[LDA] CeIr2P2 (space group P4/nmm): density of states within about 0.2 eV of the Fermi level = 0.608 states/eV per atom
[PBEsol] eta-AuSn4 (space group Ccce), (001) slab, 6.5 Å thick film (remark: doubtful): density of states within about 0.2 eV of the Fermi level = 0.559 states/eV per atom